m-HfO2, In–Ta defect pair (In_Hf–Ta_Hf), charge -1, spin 1/2, about C1 symmetry, nucleus: Hf with 7 O at 2.05 to 2.25 Å, 3.43 Å from the atom with the most spin | r2SCAN on HSE06 geometries (remark: hardly checked against measurements for such a metal; the isotropic part lacks core polarization) | ¹⁷⁷Hf isotropic hyperfine parameter a_iso 6.91 MHz | ¹⁷⁷Hf anisotropic hyperfine parameter b (A∥ = a + 2b) 0.37 MHz